LaNi4Si4 (I4/m)
functional: DFT-r2SCAN
states at the Fermi level per eV per atom of its element (La 5d): 1.32
states at the Fermi level per eV per atom of its element (La 4f): 0.073
states at the Fermi level per eV per atom of its element (Ni 3d): 0.24
states at the Fermi level per eV per atom of its element (Si 3p): 0.18

rhodium silicide Rh5Si3 (No. 55)
functional: DFT-r2SCAN
states at the Fermi level per eV per atom of its element (Rh 4d): 0.66
states at the Fermi level per eV per atom of its element (Si 3p): 0.16

W3Al4 intermetallic (No. 139)
functional: DFT-r2SCAN
states at the Fermi level per eV per atom of its element (W 5d): 0.78
states at the Fermi level per eV per atom of its element (Al 3p): 0.29

Sr2MnRh4Ge3 (P-4m2)
functional: DFT-r2SCAN
states at the Fermi level per eV per atom of its element (Sr 4d): 0.29
states at the Fermi level per eV per atom of its element (Mn 3d): 0.20
states at the Fermi level per eV per atom of its element (Rh 4d): 0.36
states at the Fermi level per eV per atom of its element (Ge 4s): 0.052
states at the Fermi level per eV per atom of its element (Ge 4p): 0.34

La3Ni4Ga7 intermetallic (No. 12)
functional: DFT-r2SCAN
states at the Fermi level per eV per atom of its element (La 5d): 0.69
states at the Fermi level per eV per atom of its element (La 4f): 0.086
states at the Fermi level per eV per atom of its element (Ni 3d): 0.45
states at the Fermi level per eV per atom of its element (Ga 4s): 0.049
states at the Fermi level per eV per atom of its element (Ga 4p): 0.41

lanthanum manganese oxide (LaMnO3) (No. 15)
functional: r²SCAN+U
states at the Fermi level per eV per atom of its element (La 5d): 0.003
states at the Fermi level per eV per atom of its element (La 4f): 0.003
states at the Fermi level per eV per atom of its element (Mn 3d): 0.13
states at the Fermi level per eV per atom of its element (O 2p): 0.037

Ag2AuGa intermetallic (No. 123)
functional: DFT-r2SCAN
states at the Fermi level per eV per atom of its element (Ag 4d): 0.058
states at the Fermi level per eV per atom of its element (Au 5d): 0.094
states at the Fermi level per eV per atom of its element (Ga 4s): 0.13
states at the Fermi level per eV per atom of its element (Ga 4p): 0.53

Ti4Ir3Pd intermetallic (No. 51)
functional: DFT-r2SCAN
states at the Fermi level per eV per atom of its element (Ti 3d): 1.14
states at the Fermi level per eV per atom of its element (Ir 5d): 0.33
states at the Fermi level per eV per atom of its element (Pd 4d): 0.32

Ca3Ag3Al8 intermetallic (No. 71)
functional: DFT-r2SCAN
states at the Fermi level per eV per atom of its element (Ca 3d): 0.30
states at the Fermi level per eV per atom of its element (Ag 4d): 0.039
states at the Fermi level per eV per atom of its element (Al 3p): 0.25

Ca2IrZn7 intermetallic (No. 115)
functional: DFT-r2SCAN
states at the Fermi level per eV per atom of its element (Ca 3d): 0.43
states at the Fermi level per eV per atom of its element (Ir 5d): 0.49
states at the Fermi level per eV per atom of its element (Zn 3d): 0.008

hafnium niobium phosphide Hf2Nb3P2 (No. 12)
functional: DFT-r2SCAN
states at the Fermi level per eV per atom of its element (Hf 5d): 0.35
states at the Fermi level per eV per atom of its element (Nb 4d): 0.68
states at the Fermi level per eV per atom of its element (P 3p): 0.068

strontium platinum tin arsenide Sr2Pt4Sn3As (No. 115)
functional: DFT-r2SCAN
states at the Fermi level per eV per atom of its element (Sr 4d): 0.38
states at the Fermi level per eV per atom of its element (Pt 5d): 0.29
states at the Fermi level per eV per atom of its element (Sn 5s): 0.060
states at the Fermi level per eV per atom of its element (Sn 5p): 0.51
states at the Fermi level per eV per atom of its element (As 4s): 0.046
states at the Fermi level per eV per atom of its element (As 4p): 0.25

sodium cerium manganese selenide Na3CeMn2Se6 (No. 12)
functional: DFT-r2SCAN
states at the Fermi level per eV per atom of its element (Ce 5d): 0.071
states at the Fermi level per eV per atom of its element (Ce 4f): 0.37
states at the Fermi level per eV per atom of its element (Mn 3d): 0.41
states at the Fermi level per eV per atom of its element (Se 4p): 0.44

tetragonal cobalt monoselenide (No. 129)
functional: r²SCAN+rVV10
states at the Fermi level per eV per atom of its element (Co 3d): 0.92
states at the Fermi level per eV per atom of its element (Se 4p): 0.46

lanthanum gold gallium nitride La4AuGaN (No. 63)
functional: DFT-r2SCAN
states at the Fermi level per eV per atom of its element (La 5d): 1.00
states at the Fermi level per eV per atom of its element (La 4f): 0.091
states at the Fermi level per eV per atom of its element (Au 5d): 0.11
states at the Fermi level per eV per atom of its element (Ga 4s): 0.017
states at the Fermi level per eV per atom of its element (Ga 4p): 1.05
states at the Fermi level per eV per atom of its element (N 2p): 0.061

SrAu6InSb2 (Cmcm)
functional: DFT-r2SCAN
states at the Fermi level per eV per atom of its element (Sr 4d): 0.20
states at the Fermi level per eV per atom of its element (Au 5d): 0.068
states at the Fermi level per eV per atom of its element (In 5s): 0.069
states at the Fermi level per eV per atom of its element (In 5p): 0.53
states at the Fermi level per eV per atom of its element (Sb 5s): 0.021
states at the Fermi level per eV per atom of its element (Sb 5p): 0.32

Fe3Rh4Zn intermetallic (No. 47)
functional: DFT-r2SCAN
states at the Fermi level per eV per atom of its element (Fe 3d): 0.48
states at the Fermi level per eV per atom of its element (Rh 4d): 0.12
states at the Fermi level per eV per atom of its element (Zn 3d): 0.007

Ti2Sn intermetallic (No. 62)
functional: DFT-r2SCAN
states at the Fermi level per eV per atom of its element (Ti 3d): 0.72
states at the Fermi level per eV per atom of its element (Sn 5s): 0.007
states at the Fermi level per eV per atom of its element (Sn 5p): 0.097

Eu2O2Te (No. 139)
functional: DFT-r2SCAN
states at the Fermi level per eV per atom of its element (Eu 5d): 0.083
states at the Fermi level per eV per atom of its element (Eu 4f): 1.84
states at the Fermi level per eV per atom of its element (O 2p): 0.14
states at the Fermi level per eV per atom of its element (Te 5s): 0.010
states at the Fermi level per eV per atom of its element (Te 5p): 0.93

Y2Mg3Cu intermetallic (No. 166)
functional: DFT-r2SCAN
states at the Fermi level per eV per atom of its element (Y 4d): 1.15
states at the Fermi level per eV per atom of its element (Cu 3d): 0.069

Sc3As (Pnma)
functional: DFT-r2SCAN
states at the Fermi level per eV per atom of its element (Sc 3d): 0.62
states at the Fermi level per eV per atom of its element (As 4s): 0.005
states at the Fermi level per eV per atom of its element (As 4p): 0.030

Sr2Pd4Zn3Al intermetallic (No. 115)
functional: DFT-r2SCAN
states at the Fermi level per eV per atom of its element (Sr 4d): 0.47
states at the Fermi level per eV per atom of its element (Pd 4d): 0.15
states at the Fermi level per eV per atom of its element (Zn 3d): 0.007
states at the Fermi level per eV per atom of its element (Al 3p): 0.84

simple cubic elemental tin
functional: DFT-r2SCAN
states at the Fermi level per eV per atom of its element (Sn 5s): 0.072
states at the Fermi level per eV per atom of its element (Sn 5p): 0.46

VPd6Ag3 intermetallic (No. 11)
functional: DFT-r2SCAN
states at the Fermi level per eV per atom of its element (V 3d): 2.15
states at the Fermi level per eV per atom of its element (Pd 4d): 0.53
states at the Fermi level per eV per atom of its element (Ag 4d): 0.073